Simulation summary

crystal	space group	method	result
tetragonal Y2Ni3P4	P-4m2	DFT-r2SCAN	Bader volume averaged over Y sites 14.0 Å3; Bader volume averaged over Ni sites 11.9 Å3; Bader volume averaged over P sites 18.1 Å3
hexagonal K6Na3GaSb4	P6_3/mmc	r²SCAN+rVV10	Bader volume averaged over K sites 24.2 Å3; Bader volume averaged over Na sites 11.9 Å3; Bader volume averaged over Ga sites 25.0 Å3; Bader volume averaged over Sb sites 63.8 Å3
cubic AuGa2	Fm-3m	DFT-r2SCAN	Bader volume averaged over Au sites 24.5 Å3; Bader volume averaged over Ga sites 16.1 Å3
orthorhombic SnTe2Se	Cmcm	r²SCAN+rVV10	Bader volume averaged over Sn sites 23.5 Å3; Bader volume averaged over Te sites 33.9 Å3; Bader volume averaged over Se sites 30.9 Å3
trigonal TiW3Fe8	P3m1	DFT-r2SCAN	Bader volume averaged over Ti sites 9.8 Å3; Bader volume averaged over W sites 17.1 Å3; Bader volume averaged over Fe sites 11.8 Å3
tetragonal Sr4Mn3O10	I4/mmm	r²SCAN+U	Bader volume averaged over Sr sites 15.2 Å3; Bader volume averaged over Mn sites 6.5 Å3; Bader volume averaged over O sites 11.9 Å3
HoP5O14	C2/c	DFT-r2SCAN	Bader volume averaged over Ho sites 12.5 Å3; Bader volume averaged over P sites 2.9 Å3; Bader volume averaged over O sites 16.1 Å3
monoclinic Ba8RhPd2In	P2/m	DFT-r2SCAN	Bader volume averaged over Ba sites 42.6 Å3; Bader volume averaged over Rh sites 45.8 Å3; Bader volume averaged over Pd sites 50.8 Å3; Bader volume averaged over In sites 77.3 Å3
cubic CaPtBi	F-43m	r²SCAN+rVV10	Bader volume averaged over Ca sites 13.5 Å3; Bader volume averaged over Pt sites 29.7 Å3; Bader volume averaged over Bi sites 32.6 Å3
triclinic Rh2Pd3Pt2	P-1	DFT-r2SCAN	Bader volume averaged over Rh sites 14.2 Å3; Bader volume averaged over Pd sites 14.2 Å3; Bader volume averaged over Pt sites 16.3 Å3
monoclinic SrSeO3	P2_1/m	DFT-r2SCAN	Bader volume averaged over Sr sites 17.0 Å3; Bader volume averaged over Se sites 13.6 Å3; Bader volume averaged over O sites 15.3 Å3
Rb2Cu2HfSe4	C2/m	r²SCAN+rVV10	Bader volume averaged over Rb sites 26.2 Å3; Bader volume averaged over Cu sites 13.7 Å3; Bader volume averaged over Hf sites 13.4 Å3; Bader volume averaged over Se sites 30.6 Å3
rhombohedral Na6PtGe2	R-3m	DFT-r2SCAN	Bader volume averaged over Na sites 11.6 Å3; Bader volume averaged over Pt sites 41.5 Å3; Bader volume averaged over Ge sites 52.7 Å3
Y3Pd3InAl2	Amm2	DFT-r2SCAN	Bader volume averaged over Y sites 15.7 Å3; Bader volume averaged over Pd sites 28.1 Å3; Bader volume averaged over In sites 24.0 Å3; Bader volume averaged over Al sites 14.7 Å3
Ca2InGa6	P-3m1	DFT-r2SCAN	Bader volume averaged over Ca sites 14.9 Å3; Bader volume averaged over In sites 25.1 Å3; Bader volume averaged over Ga sites 21.9 Å3
CaMg30NiO32	P4/mmm	r²SCAN+U	Bader volume averaged over Ca sites 9.7 Å3; Bader volume averaged over Mg sites 4.5 Å3; Bader volume averaged over Ni sites 8.6 Å3; Bader volume averaged over O sites 14.1 Å3